Simulation summary

| crystal | symmetry | case | method | remark | formation energy [eV per atom] |
|---|---|---|---|---|---|
| Ti$_{4}$Fe$_{2}$IrRh | No. 129 | SL with (m, n) = (2, 2) | r2SCAN | doubtful: it includes the strain energy of another functional's geometry | -0.58 |
| Hf$_{2}$Zr$_{2}$C | No. 99 | SL with (m, n) = (2, 2) | PBEsol | - | -0.28 |
| Ni$_{3}$Li | No. 221 | - | r2SCAN | - | 0.05 |
| tetragonal yttrium niobate | - | - | PBEsol | - | -3.30 |